Relaxed structures from a DFT study of interstitial Ar in HfZrO4 (P21)

They can include metastable forms and reference structures, such as a clean host or a free molecule. Learned potentials proposed many of the starting structures, and made any amorphous part.

A periodic cell (ArHf32O128Zr32, charge -4), relaxed in r2SCAN with forces of up to 0.16 eV/Å left:
193
Lattice="10.1016 -10.1551 -0.0009 -10.1016 -10.1551 0.0009 -10.097 0 -10.5312" pbc="T T T"
Hf -9.167 -14.979 -10.462
Hf -13.973 -15.181 -10.357
Hf -8.833 -10.192 -10.44
Hf -14.008 -10.123 -10.38
Hf -3.871 -10.107 -10.366
Hf -18.998 -10.139 -10.309
Hf -13.936 -5.139 -10.324
Hf -8.928 -5.041 -10.338
O -8.191 -18.265 -10.089
Ar -6.934 -16.097 -9.951
O -13.003 -11.935 -9.822
O -2.846 -11.906 -9.849
O -12.879 -6.922 -9.842
O -7.88 -6.812 -9.806
O -2.775 -6.837 -9.813
O -7.99 -1.981 -9.848
O -7.865 -11.892 -9.741
O -10.243 -8.879 -9.378
O -10.421 -13.889 -9.326
O -5.318 -13.898 -9.294
O -15.379 -8.822 -9.349
O -5.236 -8.814 -9.342
O -10.289 -3.783 -9.312
O -5.26 -3.758 -9.338
O -5.222 -11.355 -9.166
O -0.208 -11.412 -9.161
O -0.361 -8.897 -9.242
O -10.073 -16.46 -9.139
O -15.355 -11.398 -9.136
O -10.284 -11.402 -9.112
O -10.277 -6.33 -9.125
O -5.198 -6.298 -9.114
O -4.818 -16.268 -8.772
O -13.002 -14.523 -8.581
O -8.031 -14.415 -8.589
O -2.827 -14.41 -8.642
O -12.985 -9.47 -8.635
O -2.943 -9.464 -8.588
O -7.925 -9.428 -8.606
O -7.968 -4.398 -8.553
O -8.111 -19.994 -8.384
Zr -8.914 -17.938 -8.081
Zr -13.999 -12.677 -8.062
Zr -3.862 -12.645 -8.108
Zr -8.91 -7.601 -8.091
Zr -3.855 -7.585 -8.075
Zr -8.91 -2.497 -8.063
Zr -8.905 -12.637 -8.047
Zr -13.925 -7.649 -8.011
Zr -11.277 -10.15 -7.766
Zr -11.263 -15.238 -7.733
Zr -6.203 -15.148 -7.65
Zr -16.331 -10.17 -7.719
Zr -1.207 -10.165 -7.727
Zr -6.226 -10.12 -7.748
Zr -11.279 -5.035 -7.729
Zr -6.249 -5.047 -7.72
O -7.21 -17.104 -7.335
O -12.283 -11.983 -7.188
O -7.194 -11.954 -7.17
O -2.15 -11.993 -7.178
O -12.262 -6.861 -7.165
O -7.183 -6.923 -7.196
O -2.127 -6.906 -7.203
O -7.152 -1.928 -7.164
O -9.94 -13.954 -6.661
O -14.981 -8.878 -6.653
O -9.933 -8.886 -6.701
O -4.865 -8.865 -6.69
O -9.907 -3.806 -6.656
O -4.86 -3.803 -6.674
O -4.826 -13.929 -6.64
O 0.178 -8.893 -6.64
O -9.915 -16.5 -6.459
O -14.955 -11.408 -6.465
O -9.946 -11.424 -6.471
O -4.835 -11.396 -6.509
O 0.212 -11.426 -6.463
O -9.887 -6.368 -6.496
O -4.821 -6.34 -6.483
O -4.951 -16.479 -6.319
O -7.251 -14.477 -5.957
O -12.33 -9.392 -5.99
O -2.2 -9.39 -5.982
O 2.854 -9.425 -5.953
O -2.188 -4.351 -5.97
O -2.185 -14.508 -5.945
O -7.24 -9.445 -5.946
O -7.227 -4.382 -5.929
Hf -6.256 -17.784 -5.415
Hf -11.315 -12.685 -5.431
Hf -6.205 -12.654 -5.439
Hf -1.125 -12.69 -5.388
Hf -11.247 -7.606 -5.417
Hf -6.191 -7.618 -5.446
Hf -1.153 -7.609 -5.428
Hf -6.212 -2.547 -5.402
Hf -8.959 -15.209 -5.108
Hf -3.875 -15.226 -5.074
Hf -8.963 -10.177 -5.137
Hf -3.855 -10.152 -5.103
Hf -13.981 -10.136 -5.082
Hf -8.958 -5.123 -5.097
Hf -3.855 -5.097 -5.104
Hf 1.168 -10.181 -5.049
O -2.849 -17.03 -4.564
O -7.946 -12.028 -4.633
O -2.837 -11.961 -4.574
O -7.911 -7.029 -4.577
O -2.843 -6.882 -4.577
O 2.188 -6.839 -4.62
O -2.893 -1.797 -4.564
O 2.237 -11.953 -4.505
O -5.222 -18.981 -4.071
O -0.175 -13.977 -4.065
O -5.267 -13.95 -4.067
O -10.32 -8.914 -4.099
O -5.214 -8.884 -4.11
O -0.174 -8.864 -4.079
O -5.158 -3.818 -4.116
O -0.227 -3.802 -4.066
O -0.203 -16.516 -3.906
O -10.34 -11.444 -3.9
O -5.219 -11.432 -3.949
O -0.165 -11.415 -3.875
O 4.819 -11.364 -3.863
O -5.246 -6.336 -3.88
O -0.187 -6.328 -3.869
O -5.229 -16.472 -3.792
O 2.131 -14.692 -3.415
O -2.86 -9.445 -3.374
O 2.206 -9.321 -3.398
O -2.9 -19.597 -3.342
O -8.001 -14.58 -3.342
O -2.913 -14.537 -3.328
O -8.102 -9.736 -3.325
O -2.895 -4.389 -3.324
Zr -3.853 -17.72 -2.789
Zr -8.942 -12.689 -2.828
Zr -3.891 -12.68 -2.802
Zr -8.707 -7.776 -2.777
Zr -3.879 -7.604 -2.801
Zr 1.194 -7.561 -2.802
Zr -3.966 -2.534 -2.783
Zr 1.53 -12.867 -2.678
Zr -6.253 -15.168 -2.456
Zr -1.175 -15.245 -2.529
Zr -11.286 -10.154 -2.476
Zr -6.285 -10.229 -2.52
Zr -1.145 -10.175 -2.495
Zr -6.201 -4.95 -2.454
Zr 3.867 -10.014 -2.441
Zr -1.198 -5.063 -2.446
O -7.144 -12.242 -2.053
O -2.196 -11.972 -1.951
O -2.148 -17.068 -1.921
O -2.141 -6.918 -1.95
O 2.911 -6.86 -1.942
O -2.172 -1.838 -1.917
O -7.375 -6.591 -1.811
O 2.653 -11.466 -1.653
O -4.779 -9.002 -1.453
O 0.204 -8.873 -1.469
O -4.868 -13.953 -1.391
O 0.046 -13.887 -1.436
O -9.941 -8.888 -1.408
O 5.255 -8.824 -1.385
O 0.193 -3.79 -1.4
O -4.822 -16.457 -1.183
O 0.146 -16.412 -1.162
O -4.797 -11.467 -1.25
O -9.886 -11.408 -1.22
O 5.243 -11.369 -1.248
O -4.857 -6.436 -1.188
O 0.22 -6.332 -1.193
O -4.768 -3.852 -1.241
O 0.093 -11.378 -1.127
O 2.539 -14.072 -0.876
O -2.232 -14.465 -0.709
O -2.189 -9.43 -0.701
O 7.895 -9.392 -0.711
O 2.853 -9.195 -0.674
O -2.145 -4.372 -0.666
O 2.877 -4.387 -0.654
O -7.002 -10.124 -0.562
Hf -6.404 -8.033 -0.588
Hf 3.881 -12.624 -0.258
Hf -1.123 -17.766 -0.182
Hf -6.254 -12.628 -0.207
Hf -1.266 -12.609 -0.203
Hf -1.146 -7.643 -0.195
Hf 3.891 -7.51 -0.154
Hf -1.169 -2.523 -0.181

A periodic cell (ArHf32O128Zr32, charge -1, atomic moments summing to 0.7 μB), relaxed in r2SCAN:
193
Lattice="10.1016 -10.1551 -0.0009 -10.1016 -10.1551 0.0009 -10.097 0 -10.5312" pbc="T T T"
Hf -13.992 -15.222 -10.371
Hf -8.909 -15.181 -10.351
Hf -3.899 -10.154 -10.358
Hf -14.034 -10.143 -10.371
Hf -8.924 -10.132 -10.366
Hf -8.911 -5.06 -10.333
Hf -13.915 -4.979 -10.335
Hf -18.889 -10.67 -10.008
O -7.929 -6.941 -9.869
O -8.089 -2.448 -9.884
O -2.894 -11.992 -9.846
O -12.94 -11.921 -9.827
O -7.908 -11.929 -9.836
O -2.846 -6.879 -9.834
O -12.936 -6.845 -9.836
O -7.693 -16.763 -9.699
O -0.164 -8.98 -9.365
O -10.313 -8.889 -9.365
O -10.312 -13.958 -9.321
O -5.257 -13.925 -9.334
O -5.254 -8.864 -9.335
O -15.358 -8.792 -9.344
O -10.35 -3.882 -9.294
O -5.262 -3.786 -9.323
O -10.232 -16.531 -9.142
O -5.126 -16.413 -9.105
O -0.306 -11.583 -9.083
O -15.305 -11.403 -9.114
O -10.287 -11.412 -9.134
O -5.252 -11.398 -9.117
O -10.297 -6.374 -9.135
O -5.229 -6.336 -9.137
O -7.848 -19.537 -8.606
O -13.001 -14.531 -8.608
O -2.892 -14.501 -8.587
O -7.949 -14.419 -8.59
O -7.951 -9.456 -8.599
O -2.901 -9.458 -8.598
O -13.017 -9.431 -8.622
O -8.011 -4.615 -8.494
Zr -8.905 -17.773 -8.067
Zr -13.968 -12.687 -8.07
Zr -3.88 -12.663 -8.052
Zr -8.925 -12.645 -8.06
Zr -8.905 -7.588 -8.079
Zr -3.861 -7.604 -8.082
Zr -13.932 -7.592 -8.047
Zr -8.886 -2.656 -7.968
Zr -11.278 -15.229 -7.751
Zr -11.297 -10.135 -7.763
Zr -6.28 -15.208 -7.742
Zr -1.179 -10.156 -7.737
Zr -16.29 -10.136 -7.705
Zr -6.239 -10.122 -7.732
Zr -11.275 -5.072 -7.738
Zr -6.213 -5.088 -7.728
O -7.212 -17.052 -7.165
O -12.255 -11.99 -7.19
O -7.217 -11.953 -7.177
O -2.189 -11.969 -7.16
O -7.165 -6.96 -7.192
O -12.243 -6.907 -7.197
O -2.153 -6.907 -7.198
O -7.146 -1.833 -7.204
O -9.924 -13.953 -6.672
O -4.9 -13.954 -6.687
O -14.951 -8.866 -6.658
O -9.929 -8.882 -6.746
O -4.861 -8.873 -6.668
O 0.193 -8.879 -6.687
O -4.86 -3.797 -6.653
O -9.973 -3.828 -6.592
O -9.906 -16.502 -6.486
O -4.858 -16.49 -6.469
O -14.922 -11.408 -6.453
O -9.914 -11.404 -6.471
O -4.861 -11.409 -6.467
O -9.891 -6.345 -6.465
O -4.841 -6.334 -6.466
O 0.173 -11.419 -6.433
O -7.258 -14.491 -5.962
O -2.231 -14.481 -5.971
O -12.306 -9.407 -5.986
O -2.196 -9.403 -5.971
O 2.864 -9.419 -5.96
O -7.276 -4.293 -5.971
O -2.192 -4.339 -5.972
O -7.239 -9.403 -5.931
Hf -11.269 -7.616 -5.456
Hf -6.224 -17.756 -5.424
Hf -11.274 -12.684 -5.448
Hf -6.219 -12.692 -5.442
Hf -1.19 -12.683 -5.419
Hf -6.199 -7.609 -5.429
Hf -1.176 -7.614 -5.446
Hf -6.211 -2.519 -5.44
Hf -8.941 -15.242 -5.111
Hf -3.884 -15.234 -5.101
Hf -8.908 -10.172 -5.124
Hf -13.978 -10.126 -5.091
Hf -3.88 -10.137 -5.107
Hf 1.172 -10.149 -5.101
Hf -3.868 -5.069 -5.093
Hf -8.947 -5.045 -5.095
O -2.855 -17.039 -4.58
O -7.907 -11.959 -4.586
O -2.848 -11.925 -4.555
O 2.203 -11.942 -4.577
O -7.893 -6.851 -4.581
O -2.86 -6.888 -4.569
O 2.176 -6.901 -4.593
O -2.821 -1.759 -4.545
O -10.21 -8.869 -4.214
O -5.238 -13.956 -4.077
O -5.236 -8.884 -4.072
O -0.207 -8.879 -4.08
O 4.847 -8.871 -4.065
O -5.235 -3.786 -4.07
O -0.202 -3.796 -4.067
O -0.205 -13.937 -4.038
O -5.244 -16.488 -3.865
O -0.215 -16.475 -3.877
O -10.272 -11.422 -3.881
O -5.226 -11.424 -3.897
O -0.175 -11.403 -3.854
O 4.878 -11.405 -3.867
O -5.221 -6.328 -3.86
O -0.199 -6.343 -3.885
O -2.892 -19.555 -3.361
O -2.883 -14.533 -3.351
O 2.152 -14.499 -3.355
O -8.012 -14.622 -3.348
O 2.138 -9.45 -3.342
O -2.914 -9.445 -3.336
O -2.886 -4.362 -3.345
O -7.936 -9.482 -3.223
Zr -8.948 -7.544 -2.886
Zr -3.876 -17.723 -2.789
Zr -8.925 -12.727 -2.815
Zr -3.835 -12.7 -2.806
Zr 1.175 -12.66 -2.792
Zr -3.881 -7.625 -2.807
Zr 1.181 -7.598 -2.806
Zr -3.868 -2.517 -2.798
Zr -6.254 -15.191 -2.461
Zr -6.236 -10.324 -2.457
Zr -11.328 -10.187 -2.528
Zr -1.192 -10.14 -2.47
Zr 3.864 -10.122 -2.477
Zr -1.17 -5.073 -2.473
Zr -6.238 -5.012 -2.48
Zr -1.19 -15.199 -2.422
O -7.043 -12.394 -2.16
O -2.095 -12.013 -1.952
O 2.908 -6.952 -1.97
O -2.149 -6.916 -1.951
O -2.226 -16.957 -1.879
O 2.895 -11.968 -1.937
O -7.152 -6.785 -1.922
O -2.16 -1.861 -1.901
O -0.223 -18.818 -1.76
O -4.841 -13.962 -1.383
O 0.193 -13.929 -1.385
O 0.157 -8.87 -1.418
O 5.225 -8.865 -1.413
O -5.087 -8.838 -1.378
O -4.853 -3.76 -1.392
O 0.194 -3.793 -1.39
O -4.68 -11.438 -1.296
O -4.871 -16.485 -1.208
O 0.236 -16.474 -1.184
O -9.874 -11.37 -1.177
O 0.2 -11.39 -1.194
O 5.237 -11.394 -1.21
O -4.745 -6.256 -1.209
O 0.2 -6.324 -1.203
O -2.206 -14.453 -0.683
O 2.854 -14.429 -0.709
O -2.277 -9.384 -0.726
O 2.852 -9.418 -0.705
O 7.844 -9.444 -0.687
O 2.915 -4.504 -0.678
O -2.165 -4.34 -0.707
Ar -8.191 -8.581 -0.612
O -6.95 -10.684 -0.458
Hf -1.197 -17.838 -0.194
Hf -6.237 -12.685 -0.24
Hf -1.176 -12.667 -0.166
Hf 3.87 -12.656 -0.169
Hf -1.177 -7.597 -0.18
Hf 3.866 -7.6 -0.194
Hf -1.168 -2.543 -0.16
Hf -6.02 -7.341 -0.095

A periodic cell (ArHf32O128Zr32, charge +1, atomic moments summing to 0.9 μB), relaxed in r2SCAN:
193
Lattice="10.1016 -10.1551 -0.0009 -10.1016 -10.1551 0.0009 -10.097 0 -10.5312" pbc="T T T"
Hf -13.968 -15.217 -10.354
Hf -9.138 -14.94 -10.429
Hf -13.941 -10.196 -10.384
Hf -8.913 -10.116 -10.366
Hf -3.869 -10.132 -10.369
Hf -19.064 -10.142 -10.34
Hf -13.944 -5.135 -10.327
Hf -8.91 -5.064 -10.35
O -8.113 -18.318 -9.899
Ar -6.978 -16.17 -9.922
O -7.914 -1.846 -9.858
O -12.981 -11.954 -9.831
O -7.897 -11.884 -9.821
O -2.825 -11.909 -9.841
O -12.876 -6.893 -9.829
O -7.884 -6.86 -9.821
O -2.77 -6.838 -9.804
O -15.345 -8.839 -9.366
O -10.414 -13.863 -9.314
O -5.278 -13.943 -9.35
O -10.29 -8.852 -9.328
O -5.241 -8.854 -9.343
O -10.266 -3.781 -9.333
O -5.237 -3.785 -9.329
O -0.335 -8.884 -9.237
O -10.059 -16.441 -9.145
O -15.328 -11.404 -9.13
O -10.294 -11.372 -9.141
O -5.23 -11.395 -9.148
O -0.169 -11.407 -9.145
O -10.26 -6.317 -9.119
O -5.199 -6.332 -9.113
O -4.848 -16.313 -8.796
O -2.82 -14.425 -8.651
O -13.002 -14.527 -8.582
O -8 -14.39 -8.614
O -12.992 -9.487 -8.631
O -2.94 -9.464 -8.591
O -7.938 -9.418 -8.606
O -7.928 -4.365 -8.591
O -8.028 -19.809 -8.475
Zr -3.852 -12.661 -8.107
Zr -8.907 -7.583 -8.057
Zr -3.854 -7.603 -8.06
Zr -8.891 -2.512 -8.076
Zr -8.974 -17.845 -7.96
Zr -13.965 -12.695 -8.05
Zr -8.911 -12.623 -8.049
Zr -13.883 -7.63 -7.997
Zr -11.287 -15.224 -7.716
Zr -16.25 -10.172 -7.69
Zr -1.217 -10.16 -7.732
Zr -11.273 -10.13 -7.732
Zr -6.223 -10.125 -7.749
Zr -6.222 -5.064 -7.731
Zr -11.264 -5.025 -7.739
Zr -6.195 -15.159 -7.645
O -7.222 -17.056 -7.284
O -12.257 -11.976 -7.187
O -7.199 -11.959 -7.175
O -2.157 -11.988 -7.184
O -12.238 -6.854 -7.16
O -7.193 -6.893 -7.18
O -2.124 -6.906 -7.195
O -7.177 -1.823 -7.179
O -9.927 -13.947 -6.666
O -4.825 -13.941 -6.658
O -14.958 -8.879 -6.651
O -9.919 -8.864 -6.662
O -4.87 -8.868 -6.69
O -9.9 -3.791 -6.676
O -4.859 -3.796 -6.651
O 0.171 -8.895 -6.623
O -14.941 -11.409 -6.461
O -9.909 -11.401 -6.459
O -4.84 -11.406 -6.492
O 0.204 -11.413 -6.466
O -9.884 -6.329 -6.462
O -9.918 -16.498 -6.445
O -4.842 -6.338 -6.448
O -4.922 -16.488 -6.328
O -7.253 -14.458 -5.954
O -2.185 -14.493 -5.954
O -12.315 -9.371 -5.982
O -7.254 -9.395 -5.975
O -2.201 -9.384 -5.982
O 2.847 -9.402 -5.985
O -7.239 -4.323 -5.962
O -2.197 -4.339 -5.966
Hf -6.234 -17.778 -5.402
Hf -11.277 -12.681 -5.437
Hf -6.197 -12.675 -5.447
Hf -1.151 -12.694 -5.433
Hf -11.261 -7.586 -5.432
Hf -6.218 -7.62 -5.438
Hf -1.179 -7.604 -5.409
Hf -6.213 -2.54 -5.422
Hf -8.94 -15.218 -5.094
Hf -3.868 -15.236 -5.079
Hf -3.846 -10.156 -5.128
Hf 1.182 -10.161 -5.081
Hf -13.955 -10.147 -5.07
Hf -8.932 -10.13 -5.106
Hf -8.921 -5.057 -5.111
Hf -3.877 -5.068 -5.086
O 2.216 -11.954 -4.56
O -2.806 -11.945 -4.558
O -7.89 -6.864 -4.551
O -2.857 -6.863 -4.565
O 2.198 -6.855 -4.595
O -2.852 -1.802 -4.557
O -2.832 -17.022 -4.541
O -7.841 -11.881 -4.54
O -5.248 -13.973 -4.069
O -0.176 -13.952 -4.067
O -10.305 -8.866 -4.06
O -5.231 -8.917 -4.119
O -0.183 -8.874 -4.064
O 4.876 -8.87 -4.068
O -0.202 -3.791 -4.066
O -5.259 -3.817 -4.046
O -0.189 -16.481 -3.872
O -5.163 -11.481 -3.931
O -10.275 -11.41 -3.878
O 4.88 -11.42 -3.861
O -0.183 -6.333 -3.861
O -5.216 -16.505 -3.794
O -0.141 -11.419 -3.844
O -5.232 -6.358 -3.832
O 2.171 -14.537 -3.358
O -7.955 -9.42 -3.355
O -2.857 -9.425 -3.38
O 2.186 -9.405 -3.369
O -2.88 -19.604 -3.339
O -7.971 -14.554 -3.346
O -2.894 -14.526 -3.334
O -2.898 -4.37 -3.337
Zr -3.848 -17.752 -2.772
Zr -8.938 -12.708 -2.806
Zr -3.852 -12.709 -2.79
Zr 1.242 -12.677 -2.782
Zr -8.96 -7.59 -2.832
Zr -3.836 -7.622 -2.811
Zr 1.198 -7.585 -2.799
Zr -3.873 -2.541 -2.779
Zr -6.28 -10.334 -2.651
Zr -6.235 -15.21 -2.461
Zr -1.211 -15.214 -2.487
Zr -11.28 -10.148 -2.458
Zr -1.157 -10.125 -2.491
Zr 3.885 -10.108 -2.472
Zr -6.238 -5.098 -2.471
Zr -1.184 -5.061 -2.456
O -7.14 -12.189 -2.025
O -2.115 -17.055 -1.911
O -2.167 -11.943 -1.932
O 2.9 -11.873 -1.937
O -7.253 -6.977 -1.886
O -2.147 -6.905 -1.933
O 2.904 -6.903 -1.929
O -2.148 -1.831 -1.928
O -4.869 -9.039 -1.548
O -4.849 -13.99 -1.398
O 0.071 -13.874 -1.429
O -9.903 -8.862 -1.387
O 0.195 -8.862 -1.417
O 5.252 -8.879 -1.401
O -4.926 -3.859 -1.398
O 0.184 -3.797 -1.4
O -4.829 -16.506 -1.172
O 0.243 -16.422 -1.174
O -4.83 -11.483 -1.23
O -9.893 -11.408 -1.214
O 0.206 -11.386 -1.2
O 5.268 -11.431 -1.208
O 0.21 -6.324 -1.2
O -4.865 -6.464 -1.141
O 2.635 -14.227 -0.846
O -7.157 -9.853 -0.822
O -2.21 -14.462 -0.699
O -2.198 -9.414 -0.717
O 2.858 -9.376 -0.707
O 7.914 -9.384 -0.702
O 2.875 -4.373 -0.676
O -2.203 -4.328 -0.704
Hf -6.246 -8.09 -0.443
Hf -1.133 -17.756 -0.153
Hf -6.226 -12.698 -0.184
Hf -1.223 -12.594 -0.198
Hf 3.859 -12.649 -0.182
Hf -1.139 -7.602 -0.175
Hf 3.882 -7.594 -0.168
Hf -1.169 -2.537 -0.167

A periodic cell (ArHf32O128Zr32, charge +3, atomic moments summing to 0.9 μB), relaxed in r2SCAN with forces of up to 0.23 eV/Å left:
193
Lattice="10.1016 -10.1551 -0.0009 -10.1016 -10.1551 0.0009 -10.097 0 -10.5312" pbc="T T T"
Hf -13.958 -15.224 -10.362
Hf -13.901 -10.246 -10.373
Hf -3.877 -10.15 -10.364
Hf -8.928 -10.097 -10.375
Hf -13.929 -5.054 -10.378
Hf -8.912 -5.055 -10.36
Hf -18.985 -10.168 -10.349
Ar -8.003 -17.343 -10.065
O -12.949 -6.895 -9.863
O -12.967 -12 -9.824
O -7.945 -11.937 -9.813
O -2.842 -11.95 -9.822
O -7.878 -6.859 -9.828
O -2.824 -6.867 -9.821
O -7.875 -1.785 -9.83
O -15.266 -8.939 -9.386
O -5.222 -13.994 -9.338
O -10.228 -13.829 -9.309
O -5.236 -8.876 -9.331
O -10.283 -8.82 -9.316
O -0.176 -8.846 -9.267
O -10.291 -3.778 -9.331
O -5.221 -3.81 -9.327
O -5.233 -16.57 -9.227
O -10.206 -16.451 -9.151
O -10.363 -11.307 -9.157
O -15.312 -11.443 -9.11
O -5.258 -11.434 -9.13
O -0.161 -11.398 -9.143
O -10.268 -6.308 -9.136
O -5.206 -6.339 -9.133
O -7.927 -15.186 -8.777
O -7.948 -19.604 -8.578
O -2.897 -14.55 -8.61
O -12.96 -14.522 -8.603
O -12.983 -9.472 -8.613
O -2.899 -9.457 -8.611
O -7.964 -9.45 -8.596
O -7.928 -4.351 -8.61
O -7.573 -13.965 -8.271
Zr -3.871 -12.681 -8.08
Zr -13.903 -7.664 -8.082
Zr -8.906 -7.577 -8.064
Zr -3.852 -7.6 -8.059
Zr -8.91 -2.52 -8.058
Zr -13.959 -12.691 -8.03
Zr -9.054 -12.428 -7.994
Zr -9.035 -17.853 -7.807
Zr -6.024 -15.344 -7.697
Zr -11.279 -15.212 -7.727
Zr -16.33 -10.169 -7.742
Zr -1.223 -10.184 -7.741
Zr -11.294 -10.06 -7.692
Zr -6.238 -10.12 -7.726
Zr -11.262 -5.054 -7.735
Zr -6.224 -5.067 -7.744
O -7.19 -17.137 -7.247
O -12.246 -11.959 -7.185
O -2.158 -12.001 -7.196
O -12.227 -6.93 -7.209
O -7.186 -6.892 -7.187
O -2.097 -6.919 -7.206
O -7.199 -1.825 -7.177
O -7.283 -11.874 -7.122
O -9.876 -13.924 -6.694
O -14.978 -8.893 -6.692
O -4.859 -8.875 -6.674
O -9.905 -3.793 -6.674
O -4.86 -3.799 -6.658
O -4.822 -13.961 -6.648
O 0.139 -8.929 -6.584
O -9.901 -8.842 -6.64
O -4.809 -16.524 -6.483
O -4.866 -11.425 -6.486
O 0.197 -11.421 -6.463
O -9.89 -6.318 -6.467
O -4.815 -6.33 -6.484
O -9.906 -16.498 -6.421
O -14.949 -11.418 -6.449
O -9.955 -11.347 -6.431
O -7.209 -14.543 -5.976
O -2.18 -14.506 -5.96
O -12.316 -9.37 -5.95
O -7.242 -9.371 -5.953
O -2.216 -9.401 -5.982
O 2.828 -9.406 -5.967
O -7.235 -4.326 -5.958
O -2.181 -4.318 -5.973
Hf -6.223 -17.803 -5.428
Hf -11.298 -12.676 -5.413
Hf -6.227 -12.681 -5.446
Hf -1.169 -12.694 -5.438
Hf -11.254 -7.584 -5.425
Hf -6.194 -7.596 -5.449
Hf -1.192 -7.622 -5.395
Hf -6.211 -2.529 -5.432
Hf -8.923 -15.209 -5.067
Hf -3.861 -15.214 -5.079
Hf -13.975 -10.155 -5.08
Hf -3.878 -10.159 -5.118
Hf 1.18 -10.172 -5.061
Hf -8.902 -10.122 -5.081
Hf -8.914 -5.055 -5.107
Hf -3.889 -5.027 -5.111
O -2.85 -11.958 -4.572
O 2.211 -11.951 -4.556
O -7.894 -11.938 -4.554
O 2.21 -6.875 -4.591
O -2.836 -6.823 -4.607
O -2.859 -1.8 -4.555
O -2.82 -16.99 -4.547
O -7.871 -6.854 -4.547
O -5.255 -13.951 -4.065
O -0.186 -13.952 -4.083
O -5.222 -8.873 -4.079
O 4.864 -8.881 -4.071
O -5.248 -3.788 -4.055
O -0.193 -3.786 -4.067
O -10.274 -8.853 -4.044
O -0.175 -8.867 -4.044
O -5.221 -16.497 -3.881
O -0.159 -16.488 -3.874
O -10.279 -11.399 -3.852
O -5.233 -11.423 -3.889
O -0.185 -11.411 -3.861
O -5.222 -6.318 -3.905
O -0.162 -6.326 -3.863
O 4.875 -11.417 -3.842
O -7.932 -14.521 -3.358
O -2.839 -9.419 -3.403
O -2.876 -19.596 -3.336
O -2.913 -14.502 -3.341
O 2.154 -14.522 -3.313
O 2.169 -9.453 -3.33
O -7.935 -9.434 -3.336
O -2.892 -4.365 -3.342
Zr -3.776 -7.578 -2.913
Zr -3.865 -17.764 -2.801
Zr -8.921 -12.67 -2.796
Zr -3.885 -12.667 -2.809
Zr 1.202 -12.644 -2.826
Zr -8.884 -7.596 -2.836
Zr 1.208 -7.589 -2.793
Zr -3.865 -2.529 -2.772
Zr -6.213 -15.221 -2.466
Zr -1.234 -15.237 -2.538
Zr -6.243 -10.191 -2.501
Zr -11.261 -10.122 -2.452
Zr -1.161 -10.11 -2.467
Zr -6.229 -5.074 -2.495
Zr -1.162 -5.053 -2.474
Zr 3.88 -10.143 -2.449
O -2.085 -6.935 -1.965
O -2.142 -17.071 -1.923
O -7.198 -11.996 -1.93
O 2.892 -11.984 -1.895
O -2.187 -11.938 -1.913
O -7.104 -6.948 -1.895
O 2.923 -6.906 -1.934
O -2.152 -1.804 -1.917
O 0.094 -13.878 -1.479
O -4.703 -8.947 -1.488
O -4.84 -13.962 -1.4
O 0.211 -8.853 -1.393
O 5.252 -8.886 -1.401
O -9.862 -8.844 -1.361
O -4.93 -3.815 -1.389
O 0.189 -3.783 -1.403
O -4.682 -6.335 -1.321
O -4.829 -16.494 -1.205
O 0.2 -16.456 -1.238
O -9.886 -11.396 -1.197
O -4.86 -11.436 -1.208
O 0.206 -11.39 -1.211
O 5.244 -11.43 -1.181
O 0.227 -6.315 -1.205
O -2.146 -14.503 -0.681
O -7.143 -9.445 -0.709
O -2.147 -9.438 -0.68
O 2.865 -9.402 -0.689
O 7.926 -9.405 -0.677
O -2.195 -4.311 -0.716
O 2.866 -4.332 -0.709
O 2.748 -14.493 -0.648
Hf -5.792 -7.75 -0.378
Hf -1.192 -17.778 -0.158
Hf -6.21 -12.706 -0.163
Hf -1.209 -12.613 -0.203
Hf -1.138 -7.592 -0.18
Hf 3.894 -7.601 -0.167
Hf -1.157 -2.511 -0.175
Hf 3.857 -12.675 -0.146
Hf 0.915 -15.015 -0.032
